GeSnSiN4 (Cm); r2SCAN+rVV10 (remark: doubtful: it includes the strain energy of another functional's geometry); energy of mixing from GeSi2N4 and GeSn2N4 in the R3m structure: 69.02 meV/atom